HSE06 ΔSCF on r2SCAN+rVV10 geometries gives a Br atom (bonded to Hf of the surface) of reacted HBr (split into Br (on Hf) and H (on O)) on clean amorphous HfO$_{2}$ (surface coverage 0.84 nm⁻²) (remark: not checked against measurements; one small patch, and a learned potential made the glass; other products may be lower) a Br 3d5/2 binding energy shift relative to Br bonded to H in gas-phase HBr of -3.47 eV.